{"formula": "Sn(110)/BaH2(100)", "xc": "r2SCAN+rVV10", "shortest nearest-neighbor distance across the interface [angstrom]": 1.85, "interfacial dipole energy [eV]": 0.787}
{"formula": "Al(111)/ErNiSb(110), coincidence cell 2", "xc": "r2SCAN+rVV10", "shortest nearest-neighbor distance across the interface [angstrom]": 2.30, "interfacial dipole energy [eV]": 0.487}
{"formula": "Ti(0001)/Ba5Ta4O15(0001)", "xc": "r2SCAN+rVV10", "shortest nearest-neighbor distance across the interface [angstrom]": 1.96, "interfacial dipole energy [eV]": 2.88}
{"formula": "CoGa(110)/K2O(110), coincidence cell 3", "xc": "r2SCAN+rVV10", "shortest nearest-neighbor distance across the interface [angstrom]": 1.89, "interfacial dipole energy [eV]": 3.29}